Calculated properties

According to r²SCAN, ordered Hg$_{0.5}$Zn$_{0.5}$Se in #156 (+1.6% biaxial strain in the (0001) plane) has a strain normal to the (0001) plane of -1.198 %.